First-principles data

compound  case  functional  remark  log10 uptake-rate ratio, Cu(111) over Al2O3, at 150 °C (lower bound)  log10 uptake-rate ratio, Cu(111) over Al2O3, at 250 °C (lower bound)  log10 uptake-rate ratio, Cu(111) over Al2O3, at 350 °C (lower bound)  upper limit of log10 of the uptake rate on Cu(111) over that on Al2O3 at 150 °C  upper limit of log10 of the uptake rate on Cu(111) over that on Al2O3 at 250 °C  upper limit of log10 of the uptake rate on Cu(111) over that on Al2O3 at 350 °C
clean Cu(111) compared with amorphous Al2O3 with an OH density of 7.2 nm⁻²  initial uptake of dichlorobis(cyclopentadienyl)hafnium with no inhibitor, precursor gas at 10 Pa  transition-state theory on optB88-vdW//r2SCAN+rVV10 (no better than guessing on published processes)  r2SCAN+rVV10 missed its lab check on sticking probabilities; first steps on ideal surfaces, not a film's selectivity; one patch of a glass that a learned potential made; the limits are for a further step that takes 1 s or no time; the slab has a lower form; this approach missed its lab check on selectivity; uptake on Cu(111) may be too high  -9.2  -10.7  -9.9  -2.0  -2.6  -3.0